Relaxed structures from a DFT study of interstitial V at the 90° Shockley partial in Si (Fd-3m)

They can include metastable forms and reference structures, such as a clean host or a free molecule. Learned potentials proposed many of the starting structures, and made any amorphous part.

The defect in the dipole's cell (Si576V, charge +1, net moment 2 μB), relaxed in r2SCAN:
577
Lattice="18.8433 -18.9121 -0.0004 21.0148 18.9121 -0.0003 0 0 15.3992" pbc="T T T"
Si 16.456 -12.987 0.05
Si 23.084 -12.988 0.044
Si 18.671 -12.201 0.041
Si 25.258 -12.154 0.035
Si 11.93 -9.847 0.034
Si 14.169 -9.047 0
Si 9.706 -5.787 0.048
Si 30.718 5.801 0.047
Si 26.255 9.061 0
Si 28.495 9.859 0.033
Si 15.174 12.152 0.018
Si 21.756 12.211 0.04
Si 17.347 12.992 0.044
Si 23.971 13 0.05
Si 21.008 -16.149 0.104
Si 16.557 -15.347 0.094
Si 7.475 -6.654 0.053
Si 9.695 -3.371 0.068
Si 31.802 -2.872 0.107
Si 5.068 -2.748 0.111
Si 35.359 2.763 0.107
Si 8.646 2.896 0.128
Si 30.727 3.385 0.067
Si 4.341 3.57 0.103
Si 32.949 6.666 0.052
Si 17.26 15.344 0.078
Si 23.872 15.359 0.095
Si 19.432 16.164 0.098
Si 37.952 -0.392 0.192
Si 2.482 0.405 0.196
Si 4.739 -0.392 0.263
Si 35.697 0.407 0.255
Si 31.333 -0.603 0.526
Si 9.089 0.618 0.533
Si 29.067 -0.579 1.425
Si 11.359 0.627 1.422
Si 15.743 -0.397 1.686
Si 22.41 -0.383 1.747
Si 18.005 0.395 1.748
Si 24.671 0.411 1.686
Si 26.359 -5.924 1.844
Si 26.414 -3.592 1.798
Si 13.148 -3.473 1.822
Si 19.898 -3.541 1.823
Si 28.606 -2.838 1.795
Si 15.448 -2.742 1.815
Si 22.132 -2.732 1.811
Si 18.286 2.743 1.81
Si 24.97 2.756 1.815
Si 11.776 2.909 1.781
Si 27.269 3.491 1.821
Si 13.991 3.592 1.799
Si 20.521 3.551 1.822
Si 14.057 5.93 1.84
Si 15.293 -9.838 1.93
Si 21.945 -9.844 1.916
Si 28.5 -9.805 1.862
Si 17.525 -9.055 1.917
Si 24.141 -9.037 1.905
Si 30.746 -6.906 1.889
Si 17.558 -6.692 1.874
Si 24.155 -6.694 1.864
Si 32.934 -5.991 1.945
Si 13.085 -5.854 1.878
Si 19.791 -5.9 1.864
V 30.74 -4.482 1.911
Si 20.632 5.909 1.863
Si 27.337 5.87 1.878
Si 16.262 6.699 1.862
Si 22.864 6.702 1.873
Si 9.684 6.789 1.858
Si 16.288 9.043 1.903
Si 22.899 9.065 1.916
Si 11.909 9.713 1.861
Si 25.13 9.849 1.929
Si 18.483 9.85 1.915
Si 17.695 -16.141 2.027
Si 19.892 -15.348 2.021
Si 13.09 -13.016 1.983
Si 19.786 -12.993 1.972
Si 15.318 -12.209 1.969
Si 21.984 -12.198 1.963
Si 10.814 -9.024 1.96
Si 10.827 -6.619 1.961
Si 6.319 -5.885 1.984
Si 6.245 -3.513 2.022
Si 35.074 -2.723 2.031
Si 8.466 -2.649 2.03
Si 31.956 2.661 2.028
Si 5.436 2.768 2.038
Si 34.18 3.523 2.02
Si 7.566 3.658 2.04
Si 7.503 5.989 1.967
Si 29.595 6.632 1.96
Si 29.61 9.036 1.959
Si 18.447 12.204 1.962
Si 25.107 12.22 1.969
Si 20.643 13.003 1.971
Si 20.537 15.358 2.02
Si 22.733 16.154 2.027
Si 32.966 -3.602 2.051
Si 1.413 -0.398 2.114
Si 39.019 0.411 2.112
Si 34.625 -0.39 2.207
Si 5.805 0.421 2.212
Si 8.085 -0.311 2.393
Si 32.339 0.319 2.387
Si 12.373 -0.305 3.416
Si 28.023 0.336 3.419
Si 25.74 -0.388 3.589
Si 14.667 0.404 3.587
Si 16.551 -3.539 3.747
Si 23.196 -3.528 3.74
Si 18.812 -2.75 3.744
Si 25.418 -2.732 3.716
Si 12.024 -2.647 3.739
Si 19.081 -0.399 3.679
Si 21.336 0.411 3.679
Si 14.998 2.747 3.716
Si 28.389 2.672 3.743
Si 21.607 2.761 3.743
Si 17.22 3.537 3.739
Si 23.868 3.551 3.747
Si 10.773 3.756 3.732
Si 18.637 -9.842 3.847
Si 25.222 -9.824 3.836
Si 20.852 -9.048 3.836
Si 27.42 -9.048 3.795
Si 14.198 -6.667 3.808
Si 20.882 -6.69 3.794
Si 27.413 -6.727 3.768
Si 29.642 -6.09 3.801
Si 16.452 -5.902 3.794
Si 23.095 -5.884 3.785
Si 29.588 -3.713 3.817
Si 17.326 5.893 3.782
Si 23.97 5.914 3.793
Si 10.779 6.062 3.773
Si 13.002 6.727 3.773
Si 19.54 6.698 3.793
Si 26.224 6.68 3.808
Si 13.017 9.047 3.811
Si 19.574 9.056 3.836
Si 15.206 9.84 3.829
Si 21.788 9.851 3.847
Si 16.556 -15.348 3.944
Si 16.455 -12.988 3.899
Si 23.082 -12.991 3.894
Si 18.671 -12.201 3.891
Si 25.255 -12.159 3.886
Si 11.929 -9.848 3.883
Si 14.169 -9.048 3.85
Si 7.475 -6.654 3.903
Si 9.706 -5.787 3.898
Si 9.695 -3.371 3.918
Si 30.723 3.382 3.916
Si 30.717 5.799 3.896
Si 32.948 6.665 3.902
Si 26.255 9.06 3.85
Si 28.495 9.859 3.884
Si 15.171 12.177 3.887
Si 21.756 12.211 3.891
Si 17.35 12.997 3.893
Si 23.971 13 3.899
Si 23.871 15.359 3.945
Si 21.006 -16.151 3.954
Si 31.806 -2.874 3.975
Si 5.068 -2.747 3.96
Si 37.95 -0.391 4.044
Si 2.481 0.404 4.047
Si 35.358 2.761 3.959
Si 8.646 2.897 3.978
Si 4.34 3.568 3.953
Si 17.258 15.347 3.969
Si 19.43 16.165 3.956
Si 4.738 -0.392 4.113
Si 35.693 0.406 4.113
Si 31.304 -0.613 4.36
Si 9.089 0.618 4.383
Si 29.044 -0.586 5.273
Si 11.36 0.627 5.271
Si 15.743 -0.396 5.537
Si 24.668 0.41 5.541
Si 22.409 -0.384 5.6
Si 18.005 0.394 5.598
Si 11.776 2.909 5.632
Si 13.991 3.591 5.65
Si 28.519 -9.799 5.715
Si 30.757 -6.791 5.727
Si 17.558 -6.692 5.724
Si 24.16 -6.694 5.713
Si 13.085 -5.854 5.728
Si 19.791 -5.9 5.715
Si 26.367 -5.926 5.696
Si 26.41 -3.589 5.652
Si 13.148 -3.473 5.672
Si 19.898 -3.541 5.672
Si 28.611 -2.857 5.703
Si 15.449 -2.742 5.666
Si 22.133 -2.733 5.662
Si 18.285 2.743 5.66
Si 24.97 2.755 5.666
Si 27.269 3.493 5.675
Si 20.521 3.55 5.672
Si 14.057 5.928 5.694
Si 20.631 5.909 5.713
Si 27.336 5.871 5.73
Si 16.26 6.703 5.709
Si 22.863 6.702 5.723
Si 9.685 6.797 5.709
Si 11.903 9.804 5.72
Si 13.089 -13.018 5.832
Si 19.785 -12.993 5.822
Si 15.317 -12.211 5.818
Si 21.983 -12.198 5.813
Si 15.293 -9.839 5.779
Si 21.945 -9.844 5.766
Si 17.525 -9.055 5.767
Si 10.814 -9.024 5.809
Si 24.141 -9.038 5.756
Si 10.827 -6.619 5.811
Si 32.929 -5.987 5.825
Si 6.319 -5.885 5.833
Si 7.506 5.991 5.817
Si 29.596 6.631 5.81
Si 16.285 9.049 5.752
Si 29.61 9.036 5.809
Si 22.899 9.065 5.767
Si 25.13 9.85 5.78
Si 18.481 9.853 5.765
Si 18.446 12.206 5.814
Si 25.107 12.22 5.819
Si 20.642 13.003 5.821
Si 17.694 -16.141 5.877
Si 19.892 -15.348 5.871
Si 32.859 -3.664 5.89
Si 6.245 -3.513 5.872
Si 34.984 -2.759 5.888
Si 8.466 -2.649 5.88
Si 31.954 2.651 5.872
Si 5.437 2.769 5.888
Si 34.176 3.52 5.87
Si 7.566 3.66 5.89
Si 20.539 15.359 5.874
Si 22.735 16.154 5.878
Si 1.411 -0.399 5.965
Si 39.017 0.412 5.964
Si 34.616 -0.413 6.053
Si 5.805 0.422 6.062
Si 8.085 -0.311 6.242
Si 32.331 0.306 6.221
Si 12.373 -0.305 7.266
Si 28.03 0.324 7.275
Si 25.742 -0.39 7.443
Si 14.668 0.404 7.437
Si 19.08 -0.4 7.53
Si 21.334 0.41 7.531
Si 27.42 -9.052 7.642
Si 20.883 -6.69 7.644
Si 27.424 -6.733 7.623
Si 29.642 -6.057 7.63
Si 16.453 -5.902 7.644
Si 23.098 -5.886 7.635
Si 29.659 -3.754 7.607
Si 16.551 -3.54 7.596
Si 23.196 -3.529 7.592
Si 18.812 -2.751 7.594
Si 25.415 -2.733 7.573
Si 12.024 -2.647 7.588
Si 14.998 2.747 7.567
Si 28.395 2.663 7.589
Si 21.607 2.761 7.593
Si 17.219 3.538 7.588
Si 23.868 3.551 7.597
Si 10.772 3.756 7.582
Si 17.325 5.895 7.63
Si 23.97 5.914 7.643
Si 10.779 6.061 7.622
Si 12.999 6.736 7.621
Si 19.539 6.699 7.642
Si 13.006 9.055 7.644
Si 16.455 -12.989 7.749
Si 23.081 -12.992 7.744
Si 18.67 -12.202 7.74
Si 25.254 -12.16 7.736
Si 11.93 -9.848 7.733
Si 18.637 -9.842 7.697
Si 25.223 -9.826 7.686
Si 14.169 -9.048 7.7
Si 20.852 -9.049 7.686
Si 14.198 -6.667 7.658
Si 9.706 -5.787 7.747
Si 30.718 5.796 7.745
Si 26.223 6.682 7.659
Si 19.574 9.057 7.686
Si 26.255 9.061 7.701
Si 15.202 9.829 7.684
Si 21.787 9.852 7.696
Si 28.495 9.859 7.733
Si 15.18 12.161 7.74
Si 21.756 12.212 7.74
Si 17.349 13.001 7.745
Si 23.97 13 7.749
Si 21.006 -16.151 7.804
Si 16.554 -15.348 7.794
Si 7.475 -6.654 7.753
Si 9.695 -3.371 7.768
Si 31.78 -2.885 7.823
Si 5.067 -2.747 7.811
Si 35.357 2.758 7.807
Si 8.646 2.897 7.828
Si 30.727 3.378 7.764
Si 4.339 3.568 7.802
Si 32.949 6.664 7.752
Si 17.245 15.352 7.801
Si 23.871 15.359 7.796
Si 19.42 16.163 7.803
Si 37.943 -0.392 7.893
Si 2.481 0.404 7.896
Si 4.739 -0.392 7.963
Si 35.683 0.402 7.956
Si 31.331 -0.607 8.222
Si 9.089 0.619 8.232
Si 29.062 -0.611 9.119
Si 11.359 0.628 9.121
Si 15.743 -0.398 9.386
Si 18.005 0.395 9.448
Si 24.669 0.409 9.391
Si 26.369 -5.924 9.543
Si 26.429 -3.586 9.501
Si 13.148 -3.474 9.521
Si 19.898 -3.541 9.523
Si 28.641 -2.891 9.488
Si 15.448 -2.743 9.515
Si 22.133 -2.733 9.514
Si 22.409 -0.384 9.451
Si 18.285 2.743 9.509
Si 24.97 2.754 9.516
Si 11.775 2.909 9.481
Si 27.27 3.488 9.522
Si 13.99 3.595 9.499
Si 20.521 3.55 9.522
Si 14.054 5.934 9.542
Si 15.294 -9.838 9.629
Si 21.945 -9.844 9.616
Si 28.52 -9.8 9.563
Si 17.526 -9.054 9.617
Si 24.141 -9.038 9.605
Si 30.742 -6.791 9.566
Si 17.56 -6.692 9.574
Si 24.164 -6.694 9.564
Si 13.085 -5.854 9.578
Si 19.793 -5.9 9.565
Si 20.631 5.909 9.562
Si 27.337 5.868 9.578
Si 16.26 6.699 9.561
Si 22.863 6.702 9.573
Si 9.685 6.796 9.558
Si 16.286 9.041 9.602
Si 22.899 9.065 9.616
Si 11.904 9.805 9.565
Si 18.48 9.852 9.615
Si 25.13 9.851 9.629
Si 17.694 -16.141 9.726
Si 19.891 -15.348 9.721
Si 13.091 -13.015 9.682
Si 19.785 -12.993 9.671
Si 15.318 -12.208 9.668
Si 21.983 -12.198 9.663
Si 10.814 -9.025 9.659
Si 10.827 -6.62 9.66
Si 32.92 -5.983 9.662
Si 6.319 -5.885 9.683
Si 32.865 -3.652 9.733
Si 6.246 -3.513 9.722
Si 34.991 -2.757 9.735
Si 8.466 -2.648 9.729
Si 31.958 2.661 9.726
Si 5.437 2.768 9.738
Si 34.18 3.525 9.719
Si 7.566 3.66 9.74
Si 7.506 5.991 9.666
Si 29.597 6.629 9.659
Si 29.61 9.034 9.659
Si 18.447 12.206 9.663
Si 25.107 12.221 9.669
Si 20.643 13.004 9.671
Si 20.533 15.359 9.721
Si 22.73 16.153 9.728
Si 1.409 -0.399 9.814
Si 39.016 0.411 9.811
Si 34.621 -0.411 9.907
Si 5.805 0.422 9.911
Si 8.085 -0.311 10.092
Si 32.341 0.323 10.08
Si 12.373 -0.305 11.116
Si 28.044 0.323 11.112
Si 25.751 -0.391 11.288
Si 14.667 0.402 11.285
Si 29.662 -3.752 11.423
Si 16.55 -3.539 11.446
Si 23.2 -3.529 11.442
Si 18.811 -2.75 11.443
Si 25.421 -2.734 11.415
Si 12.024 -2.647 11.438
Si 19.08 -0.399 11.38
Si 21.335 0.411 11.381
Si 14.998 2.745 11.413
Si 28.397 2.664 11.438
Si 21.607 2.761 11.443
Si 17.22 3.535 11.438
Si 23.868 3.551 11.447
Si 10.772 3.757 11.432
Si 18.638 -9.841 11.547
Si 25.224 -9.825 11.535
Si 27.421 -9.051 11.488
Si 14.169 -9.048 11.55
Si 20.853 -9.048 11.536
Si 14.198 -6.667 11.507
Si 20.886 -6.69 11.495
Si 27.425 -6.731 11.472
Si 29.643 -6.055 11.48
Si 16.452 -5.902 11.493
Si 23.101 -5.885 11.485
Si 17.327 5.891 11.479
Si 23.97 5.914 11.493
Si 10.779 6.062 11.471
Si 12.997 6.741 11.471
Si 19.54 6.697 11.491
Si 26.224 6.681 11.506
Si 13.003 9.063 11.492
Si 19.575 9.055 11.533
Si 26.255 9.061 11.549
Si 15.202 9.828 11.53
Si 21.788 9.852 11.545
Si 16.556 -15.347 11.644
Si 16.456 -12.988 11.599
Si 23.082 -12.992 11.594
Si 18.671 -12.201 11.59
Si 25.254 -12.159 11.585
Si 11.93 -9.847 11.583
Si 7.476 -6.654 11.602
Si 9.706 -5.787 11.597
Si 9.695 -3.371 11.618
Si 30.728 3.382 11.616
Si 30.719 5.799 11.596
Si 32.949 6.666 11.601
Si 28.495 9.859 11.583
Si 15.178 12.16 11.574
Si 21.756 12.211 11.59
Si 17.347 13.001 11.592
Si 23.97 13 11.6
Si 23.872 15.36 11.643
Si 21.006 -16.151 11.653
Si 31.781 -2.882 11.668
Si 5.068 -2.747 11.659
Si 37.948 -0.392 11.743
Si 2.482 0.404 11.744
Si 35.359 2.76 11.657
Si 8.646 2.897 11.677
Si 4.339 3.568 11.652
Si 17.241 15.353 11.65
Si 19.418 16.163 11.654
Si 4.739 -0.392 11.812
Si 35.691 0.405 11.806
Si 31.34 -0.604 12.075
Si 9.089 0.619 12.082
Si 29.072 -0.591 12.97
Si 11.359 0.626 12.971
Si 15.742 -0.397 13.236
Si 24.676 0.409 13.238
Si 28.626 -2.873 13.289
Si 22.413 -0.383 13.299
Si 18.004 0.395 13.298
Si 11.776 2.908 13.33
Si 13.991 3.589 13.346
Si 28.519 -9.797 13.411
Si 30.75 -6.776 13.42
Si 17.559 -6.691 13.423
Si 24.166 -6.693 13.416
Si 13.085 -5.854 13.428
Si 19.791 -5.899 13.413
Si 26.374 -5.925 13.393
Si 26.419 -3.588 13.352
Si 13.148 -3.473 13.371
Si 19.898 -3.54 13.372
Si 15.448 -2.742 13.365
Si 22.133 -2.732 13.361
Si 18.285 2.743 13.36
Si 24.972 2.755 13.365
Si 27.271 3.492 13.369
Si 20.52 3.551 13.372
Si 14.057 5.926 13.384
Si 20.631 5.909 13.412
Si 27.337 5.87 13.426
Si 16.262 6.696 13.408
Si 22.863 6.702 13.422
Si 9.685 6.798 13.407
Si 16.288 9.038 13.446
Si 11.899 9.815 13.414
Si 13.091 -13.015 13.532
Si 19.786 -12.992 13.521
Si 15.318 -12.209 13.518
Si 21.984 -12.198 13.512
Si 15.294 -9.838 13.479
Si 21.946 -9.844 13.466
Si 17.526 -9.054 13.466
Si 10.815 -9.024 13.509
Si 24.142 -9.037 13.454
Si 10.827 -6.619 13.51
Si 32.93 -5.992 13.504
Si 6.319 -5.885 13.533
Si 7.507 5.992 13.516
Si 29.596 6.632 13.509
Si 29.61 9.036 13.509
Si 22.899 9.065 13.465
Si 18.481 9.85 13.463
Si 25.13 9.85 13.479
Si 18.444 12.203 13.509
Si 25.107 12.22 13.518
Si 20.641 13.003 13.521
Si 17.695 -16.14 13.576
Si 19.893 -15.348 13.57
Si 32.859 -3.668 13.573
Si 6.245 -3.513 13.571
Si 34.982 -2.754 13.583
Si 8.466 -2.649 13.579
Si 31.958 2.661 13.579
Si 5.437 2.769 13.587
Si 34.18 3.525 13.569
Si 7.566 3.661 13.59
Si 20.541 15.358 13.565
Si 22.736 16.154 13.576
Si 1.413 -0.398 13.663
Si 39.02 0.412 13.66
Si 34.627 -0.407 13.756
Si 5.805 0.422 13.761
Si 8.085 -0.311 13.941
Si 32.349 0.323 13.932
Si 12.373 -0.305 14.966
Si 28.048 0.334 14.967
Si 25.755 -0.388 15.139
Si 14.667 0.404 15.136
Si 19.08 -0.399 15.228
Si 21.335 0.411 15.228
Si 27.426 -9.038 15.335
Si 20.882 -6.689 15.343
Si 27.432 -6.713 15.332
Si 29.661 -6.035 15.342
Si 16.452 -5.902 15.343
Si 23.096 -5.883 15.332
Si 29.608 -3.682 15.255
Si 16.551 -3.539 15.296
Si 23.197 -3.527 15.289
Si 18.812 -2.75 15.293
Si 25.418 -2.731 15.266
Si 12.024 -2.647 15.288
Si 14.998 2.747 15.264
Si 28.395 2.672 15.287
Si 21.608 2.761 15.292
Si 17.22 3.537 15.288
Si 23.868 3.552 15.295
Si 10.772 3.754 15.281
Si 17.326 5.894 15.33
Si 23.97 5.914 15.342
Si 10.778 6.06 15.318
Si 13.001 6.723 15.314
Si 19.54 6.698 15.342
Si 13.018 9.042 15.317
Si 18.637 -9.841 15.396
Si 25.228 -9.817 15.385
Si 20.852 -9.048 15.385
Si 14.198 -6.667 15.357
Si 26.224 6.681 15.356
Si 19.574 9.056 15.383
Si 15.211 9.821 15.378
Si 21.788 9.851 15.396
